According to r²SCAN+D3(BJ)-ATM, the Cd_{Sc} defect in ScSbO₄ (No. 82) (1 in 8) has a net spin magnetic moment per cell of 1 Bohr magnetons and a largest single-site spin moment (m_max) of 0.172 Bohr magnetons. At the SCAN level, S substituting for P (site 1 of 3) in Al2PAs (Pm) (16.7% S) (remark: doubtful) shows a net spin magnetic moment per cell of 0.407 Bohr magnetons and a largest single-site spin moment (m_max) of 0.017 Bohr magnetons. According to GGA-PBE, the Bi_{Te}× defect (site 2 of 3) in a sheet of BiSb₃S₃Te₃ (20-atom cell) (remark: doubtful) has a net spin magnetic moment per cell of 0.225 Bohr magnetons and a largest single-site spin moment (m_max) of 0.018 Bohr magnetons. According to r²SCAN, the V_{Ga}× defect (site 2 of 2) in ScInGa₂O₆ (No. 146) (40-atom cell) has a net spin magnetic moment per cell of 3 Bohr magnetons and a largest single-site spin moment (m_max) of 0.527 Bohr magnetons. According to GGA-PBE, the Ga_{Sn} defect (4-fold site) in SnSi₂CGe₂ (No. 156) (25% Ga) (remark: doubtful) has a net spin magnetic moment per cell of 0.085 Bohr magnetons and a largest single-site spin moment (m_max) of 0.029 Bohr magnetons. At the WC level, the Sn_{Sc} defect in GaScAl₂O₆ (No. 146) (1 in 4) shows a net spin magnetic moment per cell of 0.926 Bohr magnetons and a largest single-site spin moment (m_max) of 0.250 Bohr magnetons. At the GGA-PBEsol level, the P_{S} defect (site 4 of 4) in aktashite (Cu₆Hg₃As₄S₁₂) (1 in 12) (remark: doubtful) shows a net spin magnetic moment per cell of 0.268 Bohr magnetons and a largest single-site spin moment (m_max) of 0.035 Bohr magnetons. At the GGA-PBE level, Si substituting for N (next to 1 In, 2 Sc and 3 Y) in Y2ScInN4 (I-4m2) (1 in 16) (remark: doubtful: the moment doesn't fit the electron count, so bands are partly filled on this k-mesh) shows a net spin magnetic moment per cell of 0.537 Bohr magnetons and a largest single-site spin moment (m_max) of 0.089 Bohr magnetons. At the GGA-PBE level, the Oᵢ× defect in ordered KTa₀.₅Nb₀.₅O₃ (No. 123) (30-atom cell) shows a net spin magnetic moment per cell of 2 Bohr magnetons and a largest single-site spin moment (m_max) of 1.262 Bohr magnetons. At the DFT-LDA level, a neutral Li-on-Si antisite in Li2SiO3 (Cmc21) (48-atom cell) shows a net spin magnetic moment per cell of 3 Bohr magnetons and a largest single-site spin moment (m_max) of 0.882 Bohr magnetons. At the revPBE+D3(BJ) level, the N_{Si}× defect in ordered Ge₁.₅Si₁.₅N₄ (No. 174) (28-atom cell) (remark: doubtful) shows a net spin magnetic moment per cell of 0.499 Bohr magnetons and a largest single-site spin moment (m_max) of 0.117 Bohr magnetons. According to optB86b-vdW, the Hᵢ× defect in ordered Mg₀.₅Zn₀.₅F₂ (No. 65) (under -2% of biaxial strain in the (001) plane ({001} on the underlying tetragonal axes), 24-atom cell) has a net spin magnetic moment per cell of 1 Bohr magnetons and a largest single-site spin moment (m_max) of 0.337 Bohr magnetons. According to GGA-PBEsol, the N_{O} defect (site 3 of 3) in ordered Ge₀.₂₅Si₀.₇₅O₂ (No. 65) (6.25% N) has a net spin magnetic moment per cell of 0.999 Bohr magnetons and a largest single-site spin moment (m_max) of 0.549 Bohr magnetons. At the GGA-PBE level, the V_{As}× defect (site 3 of 3) in Al₆PAs₃Sb₂ (No. 8) (36-atom cell) (remark: doubtful) shows a net spin magnetic moment per cell of 0.452 Bohr magnetons and a largest single-site spin moment (m_max) of 0.025 Bohr magnetons. At the WC level, the O_{F} defect (next to 1 Co) in NaCoF₄ (No. 65) (25% O) shows a net spin magnetic moment per cell of 3 Bohr magnetons and a largest single-site spin moment (m_max) of 1.972 Bohr magnetons. At the GGA-PBEsol level, Pt substituting for Ti in Sr2TiFeO6 (P4/mmm) (1 in 4) (remark: doubtful) shows a net spin magnetic moment per cell of 14.37 Bohr magnetons.